First-principles data

reaction Ru(cymene)(chd)* → Ru(cyclo[CH2CHCHCHCHCH])(cymene)* + H* on Ru(10-15), chd: 1,3-cyclohexadiene, cymene: p-cymene by rev-vdW-DF2 -> C-H distance in the transition state (breaking bond) 1.37 Å, magnitude of the transition state's imaginary frequency (rigid slab) 475 cm-1, net Bader charge on the adsorbate in the transition state -0.76 e, zero-point correction to the forward barrier -0.14 eV